DFT results

SiO2/Si(110) interface, Si dangling bond (backed by three Si, a centre of the Pb family) near the interface, 0.9 angstroms inside the silicon from interface 2 | HISS (remark: one site in one model; shallow levels aren't counted) | stable charge with the Fermi level at the VBM of Si 1 e | stable charge with the Fermi level at the CBM of Si 0.00 e
a Si dangling bond (backed by three Si) near the interface of Al-doped HfO2/SiO2 on Si(001), 0.7 Å into the Si from interface 1, the upper (001) face of Si against SiO2 | DFT-r2SCAN (remark: one site in one model; shallow levels aren't counted) | stable charge with the Fermi level at the VBM of Si 0.00 e | stable charge with the Fermi level at the CBM of Si -1 e